| Formula | System | Theory | Remark | Nitridation energy of the stoichiometric interface (relative to N2 at 0 K, uncorrected) [eV per N added] |
|---|---|---|---|---|
| a shorted capacitor of polar (Pca21) Hf0.5Zr0.5O2 (001) between O-ended IrO2(100) electrodes | 8 cation planes thick, ordered alloy, rutile IrO2 strained to fit the film, abrupt single-domain model, polarization counted from cubic fluorite, with 1/2 N added for each outermost cation at its top interface, polarized away from the top interface | spin-polarized r²SCAN+rVV10 on geometries relaxed without spin | not checked against measurements; an electrode reconstructed; the reference film became distorted at an interface; includes any change in the interface's reconstruction | 2.02 |
| ferroelectric o-phase (Pca21) ZrO2 (001) layer between two grounded Mo (110) contacts | 8 cation planes thick, bcc Mo strained to fit the film, abrupt single-domain model, polarization counted from cubic fluorite, with 1/2 N added for each outermost cation at its top interface, polarized toward the top interface | PBEsol with a finer k-mesh on r²SCAN+rVV10 geometries | not checked against measurements; includes any change in the interface's reconstruction | -1.93 |
| Ru(0001)/w-Al0.67Sc0.33N(0001)/Ru(0001) junction in short circuit | 8 cation planes thick, ordered alloy with zigzag chains of the rarer cation, hcp Ru strained to fit the film, abrupt single-domain model, with 2/3 N added for each outermost cation at its top interface, polarized away from the top interface | PBEsol with a finer k-mesh on r²SCAN+rVV10 geometries | not checked against measurements; includes any change in the interface's reconstruction | 0.50 |